DFT results

According to PBE0-D3(BJ), the gas-phase reaction SnCl4(OMe2) → SnCl4 + Me2O has a length of the Sn-O bond to the dissociating ligand before dissociation of 2.486 Å, an overall Wiberg-Mayer bond order between the leaving ligand and the rest of the complex of 0.18, a relaxed force constant (1/compliance constant) of the scissile bond of 21 N/m, a Bader charge of the leaving ligand in the reactant of 0.04 e and an electronic bond dissociation energy without fragment relaxation of 72 kJ/mol. At the PBE0-D3(BJ) level, the gas-phase reaction Sn(OSiMe3)4 → Sn(OSiMe3)3 + OSiMe3 shows a length of the Sn-O bond to the dissociating ligand before dissociation of 1.932 Å, an overall Wiberg-Mayer bond order between the leaving ligand and the rest of the complex of 0.72, a relaxed force constant (1/compliance constant) of the scissile bond of 353 N/m, a Bader charge of the leaving ligand in the reactant of -0.64 e and an electronic bond dissociation energy without fragment relaxation of 414 kJ/mol.